## Zr2Cu2Zn in P4/mbm, In substituting for Zn, 1 in 6
DFT-PBEsol results
D(E) averaged from about 0.4 eV below to about 0.4 eV above EF: 0.869 states/eV per atom

## Mg3La3AuIn2 intermetallic in P31m, no. 157, Mg(In)[0], periodic cell with 27 atoms
r2SCAN+SOC results
D(E) averaged from about 0.4 eV below to about 0.4 eV above EF: 0.809 states/eV per atom

## Cu3AsS4 in I-42m, no. 121, Co(Cu) (site 1 of 2), 1 out of 15
DFT-HSE06 results
remark: doubtful: it includes the strain energy of another functional's geometry
substitutional energy: 2.1 eV

## Ag2ClBr in Fmm2, no. 42
DFT-HSE06 results
cell volume per atom: 33 Å^3/atom

## ScIrGa2 intermetallic in P2_1/m, no. 11, (001) facet, 4.8 Å thick film
BEEF-vdW results
calculated electronic band gap: 0.0 eV

## Sb2Ge2O7 in C2/m
revTPSS results
calculated electronic band gap: 1.7 eV

## BaRu2AsP in I4mm, Ge substituting for As, 1 in 5
DFT-r2SCAN results
a: 4.101 Å
lattice parameter c: 12.29 Å
average distance from the dopant site to its 4 nearest neighbors: 2.438 Å
volume change per atom: -0.100 %

## HfSiO4 in I4_1/amd, no. 141, Cd(Hf), 1 out of 6
DFT-r2SCAN results
remark: doubtful
calculated largest spacing between adjacent energy levels near the Fermi level: 5.447 eV
observed: undoped HfSiO4 (amorphous): band gap 6.0 eV

## SbBO3, Zn(Sb) in a sheet, 1 out of 6
DFT-HSE06 results
substitutional energy: 2.0 eV

## AuBi intermetallic in P6_3/mmc, no. 194, (10-10) facet, 11.9 Å thick film
DFT-PBEsol results
D(E) averaged from about 0.2 eV below to about 0.2 eV above EF: 0.404 states/eV per atom

## Ti2NbPd8 intermetallic in P-1, no. 2
BEEF-vdW results
D(E) averaged from about 0.4 eV below to about 0.4 eV above EF: 0.620 states/eV per atom

## RhBr3 (rhodium bromide) in C2/m, no. 12, 2D sheet, number of layers: 3
HSE06+D3 results
energy of cleavage: 0.2 J/m2

## MgY3Cu8 intermetallic in Cm, no. 8, v(Y)[0] (next to 12 Cu, 1 Mg and 3 Y), periodic cell with 36 atoms
HSE12s results
D(E) averaged from about 0.4 eV below to about 0.4 eV above EF: 0.492 states/eV per atom

## BaSr2Ca3 in P4/mmm
r2SCAN+SOC results
D(E) averaged from about 0.4 eV below to about 0.4 eV above EF: 1.411 states/eV per atom

## Na2MnSiO4 in Pc, no. 7
DFT-r2SCAN results
largest on-site spin moment: 4.178 μ_B

## CsClF in I4/mmm, (110) surface, 6.0 Å film
DFT-HSE06 results
average nearest-neighbor distance: 2.470 Å
film thickness (nucleus to nucleus): 3.071 Å
smallest interatomic separation: 2.051 Å

## NaCd2InS4 (sodium cadmium indium sulfide) in I-42m, no. 121, (100) facet, 9.0 Å thick film
DFT-HSE06 results
calculated minimum direct band gap: 2.433 eV

## Sr3ZrFe2O9 (strontium zirconium iron oxide) in P-3m1, no. 164
DFT-PBEsol results
D(E) averaged from about 0.4 eV below to about 0.4 eV above EF: 0.312 states/eV per atom
spin polarization P close to the Fermi level: -26.70 %
largest on-site spin moment: 2.178 μ_B

## Ba2RuInO6 (barium ruthenium indium oxide) in Fm-3m, no. 225, Hg(In), 1 out of 4
r2SCAN+rVV10 results
remark: not the ground state
substitutional energy: 4.9 eV

## VMnAl2, (110) film, about 12 Å thick
DFT-r2SCAN results
remark: doubtful
net magnetic moment μ: 0.2 Bohr magnetons per atom

## InGa4N2As3 in R3m, no. 160, (11-20) facet, 5.6 Å thick film
DFT-HSE06 results
remark: doubtful: the cell's symmetry or starting geometry may have kept it from a lower structure
calculated electronic band gap: 1.2 eV

## Sn4S3Se3Te2 in Pm, no. 6, As(S) (site 3 of 3), 1 out of 6
TM results
remark: doubtful: it includes the strain energy of another functional's geometry
substitutional energy: 1.0 eV

## Co2Pt2Cu intermetallic in Imm2, no. 44, (010) facet, 5.4 Å thick film
PBEsol+DMFT results
largest long-lived d-shell local moment in the paramagnetic state: 1.824 μ_B
largest instantaneous d-shell magnetic moment: 1.958 μ_B

## Cs4BeP2 (cesium beryllium phosphide) in R-3m, no. 166
vdW-DF3-opt1 results
electron effective mass: 0.34 m_e